Calculated properties

[PBEsol + non-self-consistent spin-orbit coupling on rescaled r²SCAN geometries] trigonal Al3Pt2 (space group P-3m1, #164), freestanding NW (wire axis ∥ [0001], D = 0.81 nm), longitudinal transport at 300 K, one 17-atom Al10Pt7 unit per period (remark: not checked against measurements): G_ball (ΔEF = -0.2 eV) = 3.20 G₀, G_ball (ΔEF = -0.1 eV) = 3.06 G₀, G_ball (ΔEF = +0.1 eV) = 3.97 G₀, G_ball (ΔEF = +0.2 eV) = 4.15 G₀
[r2SCAN] tetragonal ditantalum silicide (space group I4/mcm, #140), freestanding NW (wire axis ∥ [001], D = 0.85 nm), longitudinal transport at 300 K, one 18-atom Ta12Si6 unit per period (remark: not checked against measurements; magnetic here, unlike the bulk, perhaps spuriously; functionals differ widely on its moments): ballistic Landauer conductance = 2.63 G₀, ballistic electrical conductance divided by cross-section area = 0.356 ×10¹⁵ S/m², ballistic conductance per unit area relative to bulk = 0.687, (σ/τ)/(σ/τ)_bulk at equal constant τ = 0.390, ratio of majority-spin to total ballistic conductance = 22 %
[r2SCAN] trigonal Al3Pd2 (space group P-3m1, #164), freestanding NW (wire axis ∥ [10-10], D = 0.64 nm), longitudinal transport at 300 K, one 15-atom Al9Pd6 unit per period (remark: not checked against measurements; partly reconstructed from the ideal cut): ballistic Landauer conductance = 3.32 G₀, ballistic electrical conductance divided by cross-section area = 0.789 ×10¹⁵ S/m², ballistic conductance per unit area relative to bulk = 1.44, (σ/τ)/(σ/τ)_bulk at equal constant τ = 0.762
[PBEsol on rescaled r²SCAN geometries] trigonal Al3Ni2 (space group P-3m1, #164), freestanding NW (wire axis ∥ [0001], D = 0.59 nm), longitudinal transport at 300 K, one 10-atom Al6Ni4 unit per period (remark: not checked against measurements): G_ball (ΔEF = -0.2 eV) = 3.53 G₀, G_ball (ΔEF = -0.1 eV) = 3.13 G₀, G_ball (ΔEF = +0.1 eV) = 0.910 G₀, G_ball (ΔEF = +0.2 eV) = 1.23 G₀
[RPBE on rescaled PBEsol geometries] Ni (space group Fm-3m), free-standing 0.46 nm diameter [110] nanowire, 4 atoms per repeat, 300 K, current along the wire (remark: not checked against measurements): ballistic Landauer conductance = 3.99 G₀, ballistic electrical conductance divided by cross-section area = 1.73 ×10¹⁵ S/m², ballistic conductance per unit area relative to bulk = 0.993, (σ/τ)/(σ/τ)_bulk at equal constant τ = 1.20, ratio of majority-spin to total ballistic conductance = 38 %
[RPBE on rescaled r²SCAN geometries] cubic tantalum mononitride (space group Fm-3m, #225), freestanding NW (wire axis ∥ [100], D = 0.99 nm), longitudinal transport at 300 K, one 32-atom Ta16N16 unit per period (remark: not checked against measurements; functionals differ widely on its moments): ballistic Landauer conductance = 9.04 G₀, ballistic electrical conductance divided by cross-section area = 0.889 ×10¹⁵ S/m², ballistic conductance per unit area relative to bulk = 0.612, (σ/τ)/(σ/τ)_bulk at equal constant τ = 0.323, ratio of majority-spin to total ballistic conductance = 54 %